* ordered Hg0.5Zn0.5S0.75Te0.25 in P3m1: MACE-MPA-0 (machine-learned potential) lowest zone-center optical phonon frequency (negative if imaginary) 21.39 cm^-1
* La3AuGa2 in P4/mmm: GGA-PBEsol lowest zone-center optical phonon frequency (negative if imaginary) 52.18 cm^-1
* Co2Pt2Ni3 in R3m: SevenNet-l3i5 (machine-learned potential) lowest zone-center optical phonon frequency (negative if imaginary) 42.15 cm^-1
* AuAsTe4 in C2/m: GGA-PBEsol lowest zone-center optical phonon frequency (negative if imaginary) 47.50 cm^-1
* Nb2MoCo in Fm-3m: GGA-PBEsol lowest zone-center optical phonon frequency (negative if imaginary) 188.2 cm^-1
* InAl3AsSb3 in Cm: GGA-PBEsol lowest zone-center optical phonon frequency (negative if imaginary) 36.06 cm^-1
* AgCu2Zn3 in P4/mmm: GGA-PBEsol lowest zone-center optical phonon frequency (negative if imaginary) 80.94 cm^-1
* HfNb2Se6 in C2/m: rVV10 lowest zone-center optical phonon frequency (negative if imaginary) 53.96 cm^-1